Calculated properties

- NbFeB (space group #157): DFT-PBE density of states N(E) averaged over approximately EF ± 0.4 eV 0.582 states/eV per atom, spin polarisation in the vicinity of the Fermi level 12.83 %, max. atomic spin moment ms 0.392 μ_B
- B2 FeRh (space group #221), (110)-oriented surface, thickness t = 8.4 Å: DFT-PBEsol net magnetic moment μ 2.08 μB/atom